DFT results

Calculations on the (010) surface plane of Ag2HgGeSe3Te (Cm) (film thickness 12.6 Å) with r2SCAN+SOC (remark: doubtful: it includes the strain energy of another functional's geometry) yield a surface formation energy of 0.3 J/m^2.
With r²SCAN, we obtain for the (010) surface of Li2O (Pnma) (6.2 Å film) an E_vac − E_CBM of 1.0 eV.